rev-vdW-DF2 predicts that Co$_2$RhNb$_2$ (P4/mbm, no. 127) has a density of states within about 0.2 eV of the Fermi energy of 0.808 states/eV per atom. DFT-PBEsol gives In2PSb (P21/m) a density of states within about 0.2 eV of the Fermi energy of 0.372 states/eV per atom. DFT-PBEsol predicts that the ZnNiYSi$_2$ (100) surface (I-4m2, no. 119) (d$_{slab}$ = 7.8 Å) has a vacuum work function of 4.25 eV. DFT-r2SCAN predicts that the Al$_2$GaAsSb$_2$ (100) surface (I-4m2, no. 119) (d$_{slab}$ = 10.6 Å) has a calculated minimum direct band gap of 1.041 eV. r2SCAN+rVV10 gives Co substituting for As in Ag3AsO4 (P-43n) (1 in 4) a substitution energy of 2.80 eV. DFT-r2SCAN predicts that PdLa$_4$PSe$_2$ (P2/m, no. 10) has a volume per atom of 28.4 Å³ per atom. HISS gives the Ti$_4$MgN$_5$ (001) surface (Immm, no. 71) (d$_{slab}$ = 22.4 Å) a density of states within about 0.2 eV of the Fermi energy of 0.231 states/eV per atom. DFT-HSE06 gives Au$_2$Mg$_2$Ca (I4/mmm, no. 139) a density of states within about 0.4 eV of the Fermi energy of 0.367 states/eV per atom. r2SCAN+rVV10 predicts that NiCO$_5$ (P1, no. 1) (remark: doubtful: the run may have ended in a false, metastable or unconverged electronic or spin state) has a m$_h$* (harmonic average over directions) of 2.758 m_e and a largest single-site spin moment (m$_{max}$) of 1.512 Bohr magnetons. DFT (LDA) predicts that the CrCu$_2$Na$_2$Te$_4$ (010) surface (C2/m, no. 12) (d$_{slab}$ = 7.9 Å) has a density of states within about 0.2 eV of the Fermi energy of 0.238 states/eV per atom, a spin polarization ratio near the Fermi energy of 90.96 % and a largest single-site spin moment (m$_{max}$) of 3.599 Bohr magnetons. r2SCAN-L predicts that Ta incorporated on the Ti sublattice (Ta$_{Ti}$) (12-fold site) in Ti$_5$Se$_4$ (I4/m, no. 87) (sublattice concentration 1/15) (remark: doubtful: it includes the strain energy of another functional's geometry) has a substitution energy of 0.52 eV. DFT-r2SCAN predicts that a neutral Al-on-Mg antisite defect (Al$_{Mg}$) (site 1 of 2) in AlMg$_3$B$_8$ (P6/mmm, no. 191) (supercell size: 48 atoms) has a density of states within about 0.4 eV of the Fermi energy of 0.160 states/eV per atom. DFT-HSE06 predicts that the WLiRbO$_4$ (100) surface (I-4, no. 82) (d$_{slab}$ = 14.4 Å) has a calculated minimum direct band gap of 5.848 eV. PET-OMat-S (machine-learned potential) predicts that Ga$_2$AlCu$_3$Te$_6$ (P31m, no. 157) has a transverse wave speed c$_T$ in a polycrystalline solid of 1.836 km s⁻¹ and a Debye temperature (elastic) of 200.7 K. DFT-HSE06 gives Zr substituting for V in V2SiO5 (I41/amd) (1 in 8) a calculated largest gap near E$_F$ of 0.714 eV, a calculated highest occupied to lowest unoccupied eigenvalue gap of 0.714 eV, a net magnetic moment of the simulation cell (spin only) of 15 Bohr magnetons and a largest single-site spin moment (m$_{max}$) of 2.003 Bohr magnetons. DFT-PBEsol predicts that a neutral As-on-In antisite defect (As$_{In}$) (next to 4 Sb) in AlInAsSb (Cm, no. 8) (32-atom host supercell, chemical potentials taken from the elemental phases) has an E$_{form}$ of 0.99 eV. DFT (LDA) predicts that Pd$_4$ScBa$_2$Sb$_3$ (P-4m2, no. 115) (remark: doubtful: it includes the strain energy of another functional's geometry) has a heat of formation of -0.87 eV/atom. MS0 predicts that Cd incorporated on the Al sublattice (Cd$_{Al}$) (4-fold site) in Al$_2$CaSiO$_6$ (Cc, no. 9) (sublattice concentration 1/8) (remark: doubtful: it includes the strain energy of another functional's geometry) has a substitution energy of 8.51 eV. DFT-r2SCAN gives Pt incorporated on the Au sublattice (Pt$_{Au}$) (site 2 of 2) in InAu$_4$Ca$_5$ (P4/mmm, no. 123) (sublattice concentration 1/16) a density of states within about 0.4 eV of the Fermi energy of 0.525 states/eV per atom. PBEsol+DMFT gives V$_4$N$_2$PAs (P-6m2, no. 187) a maximum long-time d-shell magnetic moment in the paramagnetic phase of 0.303 Bohr magnetons, a largest instantaneous d-electron local moment of 1.839 Bohr magnetons and a mass enhancement factor of 1.354. r2SCAN+rVV10 gives Ru incorporated on the Fe sublattice (Ru$_{Fe}$) in Fe$_3$Mg$_2$P (R-3m, no. 166) (sublattice concentration 1/12) (remark: not the ground state) a substitution energy of -0.56 eV. r2SCAN+SOC predicts that Ge substituting for Ga (5-fold site) in ScPdGa4 (P21/m) (1 in 16) (remark: doubtful: it includes the strain energy of another functional's geometry) has a substitution energy of 0.56 eV. DFT-HSE06 predicts that Ti incorporated on the Bi sublattice (Ti$_{Bi}$) in orthorhombic Bi$_2$SiO$_5$ (Cmc2$_1$, no. 36) (sublattice concentration 1/8) has a calculated largest gap near E$_F$ of 2.361 eV, a calculated highest occupied to lowest unoccupied eigenvalue gap of 2.361 eV, a net magnetic moment of the simulation cell (spin only) of 1 Bohr magnetons and a largest single-site spin moment (m$_{max}$) of 0.751 Bohr magnetons. DFT-PBEsol predicts that the (11-20) surface of CaO (P63/mmc) (9.9 Å film) has an ionisation energy of 3.90 eV. HSEsol predicts that the CuAuNi$_2$ (110) surface (P4mm, no. 99) (d$_{slab}$ = 5.7 Å) has a calculated band gap of 0.00 eV. DFT-PBEsol predicts that the (100) surface of Hf8Sn (I4/mmm) (14.2 Å film) has a calculated band gap of 0.00 eV. r2SCANh gives a neutral Cl vacancy defect (Va$_{Cl}$) in VInCsCl$_6$ (P312, no. 149) (supercell size: 27 atoms) (remark: not the ground state) a calculated largest gap near E$_F$ of 1.606 eV, a calculated highest occupied to lowest unoccupied eigenvalue gap of 0.684 eV, a net magnetic moment of the simulation cell (spin only) of 8 Bohr magnetons and a largest single-site spin moment (m$_{max}$) of 2.478 Bohr magnetons. DFT-PBEsol predicts that the Mo$_2$WTa (010) surface (Immm, no. 71) (d$_{slab}$ = 11.2 Å) has a vacuum work function of 4.71 eV. DFT-r2SCAN predicts that Ag$_2$Au$_8$Cr (P-1, no. 2) (remark: not the ground state) has a net spin moment of 0.38 μB/atom. DFT-r2SCAN predicts that the AlAg$_2$ (001) surface (C2/c, no. 15) (d$_{slab}$ = 11.5 Å) has an average distance from each atom to its closest neighbor of 2.791 Å, a height difference between the highest and lowest nuclei in the film of 9.478 Å and a shortest interatomic distance d$_{min}$ of 2.786 Å. DFT-HSE06 predicts that Au$_3$InAg$_{12}$ (Fmm2, no. 42) (remark: doubtful: it includes the strain energy of another functional's geometry) has a mixing enthalpy with respect to Pmmn Ag$_3$In and Pmmn Ag$_3$Au of -1.151 meV per atom. DFT-PBEsol predicts that the InNiPdY (110) surface (F-43m, no. 216) (d$_{slab}$ = 9.3 Å) has a density of states within about 0.2 eV of the Fermi energy of 0.621 states/eV per atom.